Task: estimate the HSE06 result for In2KCs2I5 [C2/m, #12] (remark: doubtful: it includes the strain energy of another functional's geometry).
Answer: energy of mixing from Cs3In2I5 and K3In2I5 in the C2/m structure 1.835 meV/atom